Task: estimate the r²SCAN+SOC result for orthorhombic Hf<sub>2</sub>Zr<sub>4</sub>Si<sub>3</sub> (space group No. 38).
Answer: volume 19.5 Å3/atom

Task: estimate the r2SCAN meta-GGA result for monoclinic Pd<sub>2</sub>NiF<sub>8</sub> (space group No. 12) (remark: not the ground state).
Answer: volume 12.1 Å3/atom